transition-state theory on rev-vdW-DF2//r2SCAN+rVV10 (no better than guessing on published processes) run on pristine W(110) against AlN(0001) whose top-layer Al atoms carry NH₂ (75%) or NH₃ (25%), initial uptake of tetrakis(dimethylamido)hafnium after the inhibitor aniline (100 Pa; a layer with a one-molecule gap in each cell wherever it stays), precursor at 10 Pa (remark: this method missed its lab check on sticking probabilities; first steps on ideal surfaces, not a film's selectivity; this approach missed its lab check on selectivity; uptake on W(110) may be too high) finished: lg of the substrate-to-substrate uptake rate ratio, W(110) divided by AlN, T = 150 °C = 11.4, lg of the substrate-to-substrate uptake rate ratio, W(110) divided by AlN, T = 250 °C = 10.8, lg of the substrate-to-substrate uptake rate ratio, W(110) divided by AlN, T = 350 °C = 10.4